Computed values

Within DFT (r2SCAN), CuIn2PSe2 [I-4m2] is found to have a lattice constant a of 4.149 Å, a lattice constant c of 17.42 Å, a density of 5.341 g/cm³ and a mean distance to the nearest neighbour of 2.489 Å. ordered Cd0.125Hg0.375Mg0.5S0.25Se0.75 [Cm] (-2% uniaxial strain along [010]) was studied in hybrid DFT (HSE06), where its calculated band gap equals 1.16 eV. Within DFT (PBEsol), Fe2Ni7 [P-62m] (+1.2% biaxial strain in the (10-10) plane) is found to have a calculated band gap of 0.00 eV. C4H8Cl2N8Zn [P2_1/c] was studied in r²SCAN+rVV10, where its hole mass (harmonic mean over directions) equals 6.226 m_e. Within PBEsol+DMFT, Co2Si [Fm-3m] is found to have a largest lasting moment of a d shell in the paramagnet of 0.268 μB, a largest instantaneous moment of a d shell of 1.385 μB and a mass enhancement of the quasiparticles of 1.524. CoPtSe4 [P2/m] was studied in DFT-LDA, where its calculated band gap equals 0.00 eV. Within DFT (PBEsol), Mg2BeCd3Te6 [P3m1] is found to have a calculated smallest direct gap of 1.109 eV. Measurements on P (bulk phosphorene (black phosphorus)) find a band gap of 0.3 eV (298 K, bulk). P [R-3m] was studied in HSE06+D3, where its calculated band gap equals 3.72 eV. Within hybrid DFT (HSE06), V4TiC5 [R-3m] (at 3 GPa) is found to have a density of states within about 0.2 eV of the Fermi level of 0.224 states/eV per atom. Tl2PBi [I-42d] was studied in DFT (PBEsol), where its density of states within about 0.2 eV of the Fermi level equals 0.141 states/eV per atom. NbCr2InB4 [Pmmm] was studied in N12, where its density of states within about 0.2 eV of the Fermi level equals 0.548 states/eV per atom. Within DFT (PBEsol), Fe8Ag [I4/mmm] (-1.2% biaxial strain in the (001) plane) is found to have a calculated band gap of 0.00 eV. Hg2SeTe [P-4m2] was studied in DFT (PBEsol), where its energy relative to the I-42m order equals 3.915 meV/atom. Within DFT (r2SCAN), ScPtAu7 [Imm2] is found to have a volume of 17.4 Å³/atom. Within DFT (PBEsol), Sr2CaBi2 [Cmc2_1] is found to have a lattice constant a of 5.124 Å, a lattice constant b of 18.98 Å, a lattice constant c of 7.546 Å, a density of 5.732 g/cm³, a mean distance to the nearest neighbour of 3.233 Å and a shortest distance from Bi to its first shell of neighbours of 3.055 Å. Experiment gives unstrained MoTe2 (P63/mmc) a band gap of 1.0 eV (single crystal, resistivity versus temperature). Within r²SCAN0, 2H-MoTe2 [P63/mmc] (+4.5% shear strain between [1-100] and [0001]) is found to have a calculated band gap of 1.92 eV. Within PBEsol+U, ErZrCo2 [P4/mmm] is found to have a density of states within about 0.2 eV of the Fermi level of 0.748 states/eV per atom, a mean Fermi velocity of 3.254 10⁵ m/s, a spin polarisation near the Fermi level of -3.66 % and a largest spin moment on one atom of 2.939 μB. Within DFT (r2SCAN), Ca4Mn3Zn [Pmm2] is found to have a density of 2.926 g/cm³, a mean distance to the nearest neighbour of 2.951 Å, a lattice constant a of 4.073 Å, a lattice constant b of 4.601 Å, a lattice constant c of 11.83 Å and a mean distance from the Mn site to its 2 nearest neighbours of 2.727 Å. Within DFT (PBEsol), ordered Ba0.5Sr0.5Fe2O4 [P-31m] (remark: not the ground state) is found to have a net moment of 1.41 μB/atom. Within optPBE-vdW, Rh2NiSe6 [C2/m] is found to have a density of states within about 0.2 eV of the Fermi level of 0.414 states/eV per atom. CTe2 [Pbcn] (-1.6% biaxial strain in the (001) plane) was studied in DFT-LDA, where its calculated band gap equals 0.96 eV. Within hybrid DFT (HSE06), Y2C3N6 [R-3c] is found to have a calculated smallest direct gap of 5.372 eV. Fe4CoMn3 [P4/mmm] was studied in PET-OMat-S (machine-learned potential), where its volume equals 11.0 Å³/atom. Within SOGGA, C8H10N2O6 [P1] (+2.4% uniaxial strain along [100], other dimensions held) is found to have a mean electron mass of 5.49 m_e.